First-principles data

Compound & Space group & Case & Functional & Remark & Electron affinity χ [eV] & experiment \\
\hline
tungsten sulfoselenide (WSeS) & C2/m, No. 12 & sheet, 3L & DFT (PBE) & - & 3.8 & - \\
In$_{4}$Te$_{2}$SeS & Pm, No. 6 & sheet, number of layers: 1 & PBE+D3(BJ) & doubtful & 4.2 & - \\
YSc$_{3}$InN$_{5}$ & Imm2, No. 44 & (010) surface plane, d$_{slab}$ = 4.6 Å & DFT (PBE) & - & 2.6 & - \\
InGa$_{2}$Al$_{2}$Sb$_{5}$ & R3m, No. 160 & (11-20) surface plane, d$_{slab}$ = 4.5 Å & r2SCAN meta-GGA & - & 3.8 & - \\
W$_{2}$SSe$_{3}$ & Pmn2$_{1}$, No. 31 & sheet, 2L & DFT-LDA & doubtful & 4.3 & - \\
AlBAs$_{2}$ & R3m, No. 160 & (11-20) surface plane, d$_{slab}$ = 5.5 Å & r2SCAN meta-GGA & - & 3.8 & - \\
ZrSnS$_{4}$ & Imma, No. 74 & (110) surface plane, d$_{slab}$ = 10.2 Å & TPSS & - & 4.9 & - \\
TiGeO$_{4}$ & Cmmm, No. 65 & (010) surface plane, d$_{slab}$ = 9.6 Å & r2SCAN meta-GGA & - & 6.6 & - \\
ZrSn2S6 & - & sheet & DFT (PBE) & - & 5.9 & - \\
beta-gallium(III) oxide & C2/m, No. 12 & (001) surface plane, d$_{slab}$ = 11.4 Å & DFT-LDA & - & 6.2 & Ga2O3 (C2/m): electron affinity 4 eV (approximate) \\
zinc-blende AlAs & F-43m & (110) surface, 4.1 Å film & LAK & - & 3.5 & AlAs (F-43m): electron affinity 3.5 eV (approximate value) \\
AlBN2 & R3m & (11-20) surface, 5.7 Å film & DFT (PBEsol) & - & 2.9 & - \\
rutile stannic oxide & P4$_{2}$/mnm, No. 136 & (110) surface plane, d$_{slab}$ = 10.1 Å & TPSS & - & 6.3 & SnO2 (rutile, P42/mnm): electron affinity 4.5 eV (approximate, from conduction band minimum versus vacuum) \\
Al$_{3}$PAs$_{2}$ & I-4m2, No. 119 & (100) surface plane, d$_{slab}$ = 4.0 Å & RPBE & - & 3.4 & - \\
indium(III) phosphide (InP) & - & (110) surface plane, d$_{slab}$ = 8.4 Å & revTPSS & - & 3.9 & electron affinity 4.38 eV (single crystal, (110) face, photoelectric threshold minus gap) \\
lanthanum yttrium oxide (LaYO$_{3}$) & P3m1, No. 156 & (11-20) surface plane, d$_{slab}$ = 7.6 Å & DFT (PBE) & - & 1.2 & - \\